- monoclinic ZrO2 (space group P21/c), Ca on Zr's site next to interstitial H, charge 0, spin 1/2, about C1 symmetry, nucleus: Zr with 7 O at 2.07 to 2.23 Å, 3.56 Å from the atom with the most spin, mean of 2 alike: r2SCAN on HSE06 geometries (remark: this charge is never the stable one) e²qQ/h (⁹¹Zr) -21.5 MHz, N↑ − N↓ in the atom's Voronoi cell -0.004 electrons